Simulation summary

At the r2SCAN+rVV10 level, fluorite-type SrCl2 in Fm-3m shows a hole self-trapping energy of 0.86 eV, a depth of the self-trapped hole's level of 2.83 eV and a hole hopping barrier of 0.12 eV.